Simulation summary

LiSnF3 (space group R3m, #160) / DFT-r2SCAN / effective mass of conduction electrons within the a–b plane 0.56 mₑ / effective mass of electrons along the crystallographic c axis 0.59 mₑ